{"compound": "underdense amorphous InGaZnO₄ of density 4.75 g/cm³", "system": "In atom (with a share of the trapped electrons; neighbours O at 2.20 and 2.35 Å; nearest metal Zn at 3.32 Å; 3.19 Å from the defect) at interstitial H (charge -1; as a hydroxyl; nearest metals Ga at 2.5 Å, Zn at 2.5 Å, Ga at 2.9 Å, Zn at 2.9 Å and Zn at 3.2 Å)", "method": "HSE06 on r2SCAN geometries", "remark": "such values missed their lab check, which had only other elements; a learned potential made the glass; metals trap two of the electrons, and in HSE06 such forms are almost never as stable as charge +1; includes a lasting rearrangement of the glass", "¹¹⁵In quadrupolar coupling constant C_Q [MHz]": -329, "asymmetry parameter of the nuclear quadrupole interaction": 0.84}